Calculated properties

We ran r2SCAN on a Sc₂Se(100) slab (Pnma) (14.4 Å thick film) and found that its surface energy is 0.9 J m⁻².